Computed values

According to DD-PBE0 on HSE06 geometries, a S substitutional on O adjacent to a S substitutional on O in monoclinic HfO2 (charge -1, spin 1/2, on the O site with 3 Hf at a mean 2.08 Å and the O site with 3 Hf at a mean 2.08 Å, about C1 symmetry, nucleus: Hf with 5 O at 2.08 to 2.38 Å and 2 S at 2.41 to 2.45 Å, with the most spin) (remark: hardly checked against measurements for such a metal; the orbital term is left out, and may be large; the isotropic part lacks core polarization) has an isotropic hyperfine coupling constant of ¹⁷⁷Hf of 38.6 MHz and a dipolar ¹⁷⁷Hf hyperfine coupling constant T (A∥ = a_iso + 2T) of 9.59 MHz.